Computed values

In3Ag4Sn [P-6m2] | DFT-PBEsol (remark: doubtful) | density of states within about 0.2 eV of the Fermi level: 0.444 states/eV per atom
SnInAgMg [Cm] | OFR2 | density of states within about 0.2 eV of the Fermi level: 0.312 states/eV per atom | mean Fermi velocity: 6.680 10⁵ m/s
Zn2ZrSc [P4/mmm] | DFT-r2SCAN | density of states within about 0.2 eV of the Fermi level: 0.798 states/eV per atom | mean Fermi velocity: 2.717 10⁵ m/s | Drude plasma energy (mean over directions): 3.547 eV | Drude plasma energy (in the basal plane): 3.792 eV | Drude plasma energy (along c): 2.997 eV | resistivity times mean free path, ρλ (mean over directions): 14.22 10⁻¹⁶ Ω m²
CaMg3 [Pm-3m] | DFT-PBEsol | density of states within about 0.2 eV of the Fermi level: 0.622 states/eV per atom | mean Fermi velocity: 7.196 10⁵ m/s | Drude plasma energy (mean over directions): 6.285 eV | resistivity times mean free path, ρλ (mean over directions): 10.09 10⁻¹⁶ Ω m²
SrSiSn3 [Fmm2], same cell size and shape as SrAlSn3 | DFT-r2SCAN (remark: doubtful) | density of states within about 0.2 eV of the Fermi level: 0.377 states/eV per atom
Zn6ZrSc2 [P6/mmm] | DFT-HSE06 | density of states within about 0.2 eV of the Fermi level: 0.561 states/eV per atom
VPd3Se4 [P-43m], on the lattice of VNi3Se4 | DFT-r2SCAN | density of states within about 0.2 eV of the Fermi level: 0.965 states/eV per atom
Al2RuY [Cmcm] | DFT-r2SCAN | density of states within about 0.2 eV of the Fermi level: 0.667 states/eV per atom
PtRhHfSi [I-4m2], same cell size and shape as HfRhPtAl | vdW-DF3-opt1 | density of states within about 0.2 eV of the Fermi level: 0.959 states/eV per atom | mean Fermi velocity: 2.211 10⁵ m/s
SnCuAuZr [Pmmm] | DFT-r2SCAN | density of states within about 0.2 eV of the Fermi level: 0.436 states/eV per atom | mean Fermi velocity: 5.492 10⁵ m/s | Drude plasma energy (mean over directions): 4.683 eV | resistivity times mean free path, ρλ (mean over directions): 14.32 10⁻¹⁶ Ω m²
NiAs-type AlAs [P63/mmc] | DFT-PBEsol | density of states within about 0.2 eV of the Fermi level: 0.208 states/eV per atom | mean Fermi velocity: 6.650 10⁵ m/s
VW3 [P4/mmm] | HSEsol+SOC | density of states within about 0.2 eV of the Fermi level: 0.251 states/eV per atom | mean Fermi velocity: 8.548 10⁵ m/s
Al3PtZr3Ge2 [P-62m] | DFT-PBEsol | density of states within about 0.2 eV of the Fermi level: 0.824 states/eV per atom | shear modulus (Hill average): 44.49 GPa | Young's modulus (Hill average): 120.3 GPa | elastic constant C11: 169.7 GPa | elastic constant C12: 119.8 GPa | elastic constant C13: 106.4 GPa
3R-TaS2 [R3m], +1% biaxial strain in the (0001) plane | MS-PBEl | density of states within about 0.2 eV of the Fermi level: 0.772 states/eV per atom | mean Fermi velocity: 2.614 10⁵ m/s
GaScBa [P4/nmm] | DFT-r2SCAN | density of states within about 0.2 eV of the Fermi level: 0.318 states/eV per atom
Al2Co [Fm-3m] | DFT-HSE06 | density of states within about 0.2 eV of the Fermi level: 0.494 states/eV per atom | mean Fermi velocity: 7.435 10⁵ m/s | shear modulus (Hill average): 52.03 GPa | Young's modulus (Hill average): 137.5 GPa | elastic constant C11: 208.4 GPa | elastic constant C12: 88.46 GPa
In4AsBi3 [R3m] | r2SCAN+SOC | density of states within about 0.2 eV of the Fermi level: 0.071 states/eV per atom
TaNb2MoP4 [P3m1] | optB86b-vdW | density of states within about 0.2 eV of the Fermi level: 0.347 states/eV per atom
AlRh2W [P4/mmm] | DFT-PBEsol | density of states within about 0.2 eV of the Fermi level: 0.304 states/eV per atom | mean Fermi velocity: 6.095 10⁵ m/s | shear modulus (Hill average): 148.8 GPa | Young's modulus (Hill average): 375.4 GPa | elastic constant C11: 505.9 GPa | elastic constant C12: 109.8 GPa
InNb4C2P [P-6m2] | HISS | density of states within about 0.2 eV of the Fermi level: 0.354 states/eV per atom
WMoPt2 [Pmmm] | revTPSS | density of states within about 0.2 eV of the Fermi level: 0.776 states/eV per atom | mean Fermi velocity: 3.749 10⁵ m/s
SnNi2Sc2 [Immm] | optB88-vdW | density of states within about 0.2 eV of the Fermi level: 0.692 states/eV per atom
Co2Y2Mg [Immm], pressurized to 1.5 GPa | DFT-PBEsol | density of states within about 0.2 eV of the Fermi level: 0.606 states/eV per atom
Os3As2 [P-3m1] | DFT-PBEsol | density of states within about 0.2 eV of the Fermi level: 0.708 states/eV per atom
TaPt2S3Se3 [P3m1], -0.8% uniaxial strain along [1-100] | rVV10 | density of states within about 0.2 eV of the Fermi level: 0.277 states/eV per atom | energy relative to the unstrained cell: 0.469 meV/atom | uniaxial stress, positive in tension: -0.914 GPa
A15 V3Ir [Pm-3n], +3.6% biaxial strain in the (111) plane | mTASK | density of states within about 0.2 eV of the Fermi level: 0.489 states/eV per atom
AlCuNiNb [P63mc] | LDA (VWN) | density of states within about 0.2 eV of the Fermi level: 0.532 states/eV per atom
VSb4 [C2/c] | DFT-r2SCAN (remark: doubtful: it relaxed to a cell whose proportions differ from the given one's by over 8%) | density of states within about 0.2 eV of the Fermi level: 0.178 states/eV per atom | spin polarisation near the Fermi level: 29.15 % | largest spin moment on one atom: 2.520 μB
Zn2CaSi2 [I4/mmm] | DFT-PBEsol | density of states within about 0.2 eV of the Fermi level: 0.210 states/eV per atom
V2WB6 [P6/mmm] | DFT-r2SCAN | density of states within about 0.2 eV of the Fermi level: 0.395 states/eV per atom
In6Ir [P4/mmm] | WC+SOC (remark: doubtful) | density of states within about 0.2 eV of the Fermi level: 0.508 states/eV per atom
NiCuV [P-6m2] | DFT-r2SCAN | density of states within about 0.2 eV of the Fermi level: 0.815 states/eV per atom | mean Fermi velocity: 3.140 10⁵ m/s